{"formula": "Ta2O5 (tantala)", "sg": "Cmmm", "case": "+2.4% uniaxial strain along [010], other dimensions held", "xc": "PBEsol", "average nearest-neighbor distance [Å]": 1.952, "shortest O–neighbor distance in the first coordination shell [Å]": 1.931, "longest O–X distance (X = first-shell neighbor) [Å]": 2.248}
{"formula": "Cd2SeTe", "sg": "P3m1", "case": "+2.25% biaxial strain in the (0001) plane", "xc": "PBE+D3", "elastic strain energy [meV/atom]": 6.384, "half-trace of the in-plane stress tensor (compression negative) [GPa]": 1.524}
{"formula": "WSSe", "sg": "P-3m1", "case": "+2% biaxial strain in the (0001) plane, other dimensions held", "xc": "PBE+D3(BJ)", "average nearest-neighbor distance [Å]": 2.466, "shortest Se–neighbor distance in the first coordination shell [Å]": 2.541, "longest Se–X distance (X = first-shell neighbor) [Å]": 2.541}
{"formula": "InAlS3", "sg": "P63/mmc", "xc": "LDA", "E_f [eV per atom]": -0.90}